Calculated properties

Within r²SCAN+rVV10, the reaction HCl(g) → Cl(surface) + 1/2 H2(g) on Cl-covered Ru(10-10) at a coverage of 6.5 Cl atoms/nm², starting from the clean surface (A = 0.92 nm² per surface cell) (remark: this method missed its lab check; r2SCAN+rVV10's magnetism here may be an artefact) is found to have an integral reaction energy at this coverage, averaged from zero coverage of -1.72 eV. Within rev-vdW-DF2//r²SCAN+rVV10, the reaction I(g) → I(surface) on initially unpassivated InP(110) with iodine adsorbed to an areal density of 10.9 atoms/nm² (A = 1.47 nm² per surface cell) (remark: r2SCAN+rVV10 missed its lab check on metals; a rebuilt layer, which a real surface needn't reach) is found to have an integral reaction energy at this coverage, averaged from zero coverage of -2.07 eV. The reaction Cl(g) → Cl(surface) on Cl-covered Rh(111) at a coverage of 12.1 Cl atoms/nm², starting from the clean surface (A = 0.75 nm² per surface cell) was studied in r²SCAN+rVV10 (remark: this method missed its lab check; a rebuilt layer, which a real surface needn't reach; r2SCAN+rVV10's magnetism here may be an artefact), where its integral reaction energy at this coverage, averaged from zero coverage equals -2.91 eV. Within rev-vdW-DF2//r²SCAN+rVV10, the reaction OH(surface) + 1/2 F2(g) → F(surface) + 1/2 O2(g) + 1/2 H2(g) on GaN(10-10) whose top Ga and N atoms carry one OH and one H respectively, after F has displaced 6.1 OH per nm² (A = 0.99 nm² per surface cell) (remark: not checked against measurements) is found to have an integral reaction energy at this coverage, averaged from zero coverage of -0.51 eV. The reaction O(g) → O(surface) on TiSi2(C54)(001), rearranged from the bare surface, at 11.5 adsorbed O per nm² (A = 1.57 nm² per surface cell) was studied in RPBE//r²SCAN+rVV10 (remark: not checked against measurements; a rebuilt layer, which a real surface needn't reach; r2SCAN+rVV10's magnetism here may be an artefact), where its integral reaction energy at this coverage, averaged from zero coverage equals -6.42 eV. The reaction H2O(g) → O(surface) + H2(g) on O-covered Ag(111) at a coverage of 4.6 O atoms/nm², starting from the clean surface (A = 0.86 nm² per surface cell) was studied in RPBE//r²SCAN+rVV10 (remark: r2SCAN+rVV10 missed its lab check; a rebuilt layer, which a real surface needn't reach), where its integral reaction energy at this coverage, averaged from zero coverage equals 2.29 eV. Within RPBE//r²SCAN+rVV10, the reaction O(surface) + 2 HCl(g) → 2 Cl(surface) + H2O(g) on initially bare tetragonal SrTiO3(001), SrO-ended, after replacing 7.4 O per nm² by 2 Cl each (1.21 nm² cell) (remark: not checked against measurements; a rebuilt layer, which a real surface needn't reach) is found to have an integral reaction energy at this coverage, averaged from zero coverage of -1.81 eV and a coverage-averaged reaction energy, 5.0 nm⁻² → this coverage of -1.07 eV. Within rev-vdW-DF2//r²SCAN+rVV10, the reaction HBr(g) → HBr(surface, split or whole) on Si(111)-(2×2) adatom/rest-atom model + 7.8 HBr/nm² (adsorbed on the bare surface) (A = 1.53 nm² per surface cell) (remark: r2SCAN+rVV10 missed its lab check on metals; a rebuilt layer, which a real surface needn't reach) is found to have an integral reaction energy at this coverage, averaged from zero coverage of -1.69 eV and a coverage-averaged reaction energy, 5.9 nm⁻² → this coverage of -0.38 eV. The reaction H(surface) + HF(g) → F(surface) + H2(g) on F-for-H exchanged 4H-SiC(000-1) (12.2 per nm²) starting from one H on every top C (A = 0.98 nm² per surface cell) was studied in r²SCAN+rVV10 (remark: this method missed its lab check on metals; a rebuilt layer, which a real surface needn't reach; on the hexagonally stacked one of this polytype's two terraces), where its integral reaction energy at this coverage, averaged from zero coverage equals -0.09 eV and its coverage-averaged reaction energy, 9.2 nm⁻² → this coverage equals -1.26 eV. The reaction H(g) → H(surface) on initially bare GaAs(110), after adsorbing 3.0 H per nm² (1.35 nm² cell) was studied in RPBE//r²SCAN+rVV10 (remark: r2SCAN+rVV10 missed its lab check on metals), where its integral reaction energy at this coverage, averaged from zero coverage equals -2.23 eV. The reaction O(surface) + H2S(g) → S(surface) + H2O(g) on S-substituted bixbyite Y2O3(111) (9.3 O per nm² replaced by S, starting from the bare surface) (A = 1.94 nm² per surface cell) was studied in RPA@PBEsol//r²SCAN+rVV10 (remark: not checked against measurements; a rebuilt layer, which a real surface needn't reach), where its integral reaction energy at this coverage, averaged from zero coverage equals 0.24 eV. The reaction I(g) → I(surface) on initially bare Ge(100), with buckled dimers (p(2×2)), after adsorbing 6.3 I per nm² (1.28 nm² cell) was studied in RPBE//r²SCAN+rVV10 (remark: r2SCAN+rVV10 missed its lab check on metals), where its integral reaction energy at this coverage, averaged from zero coverage equals -1.96 eV. The reaction 1/2 Br2(g) → Br(surface) on Br-covered Al(100) at a coverage of 9.4 Br atoms/nm², starting from the clean surface (A = 1.27 nm² per surface cell) was studied in RPBE//r²SCAN+rVV10 (remark: r2SCAN+rVV10 missed its lab check; a rebuilt layer, which a real surface needn't reach), where its integral reaction energy at this coverage, averaged from zero coverage equals -1.50 eV and its coverage-averaged reaction energy, 6.3 nm⁻² → this coverage equals -1.38 eV. Within r²SCAN+rVV10, the reaction 1/2 H2(g) → H(surface) on H-covered Mo(100) at a coverage of 1.3 H atoms/nm², starting from the clean surface (A = 0.79 nm² per surface cell) (remark: this method missed its lab check; r2SCAN+rVV10's magnetism here may be an artefact) is found to have an integral reaction energy at this coverage, averaged from zero coverage of -0.83 eV. Within RPBE//r²SCAN+rVV10, the reaction H2O(g) → O(surface) + H2(g) on diamond(111), with one H on each top C atom, after adsorbing 9.1 O per nm² (A = 0.88 nm² per surface cell) (remark: r2SCAN+rVV10 missed its lab check on metals) is found to have an integral reaction energy at this coverage, averaged from zero coverage of 1.02 eV. The reaction Cl(g) → Cl(surface) on Si0.5Ge0.5(100) p(2×2) buckled-dimer surface with 1.6 Cl atoms nm⁻² adsorbed on the initially clean surface (A = 1.23 nm² per surface cell) was studied in r²SCAN+rVV10 (remark: this method missed its lab check on metals; one random arrangement of the alloy), where its integral reaction energy at this coverage, averaged from zero coverage equals -3.88 eV.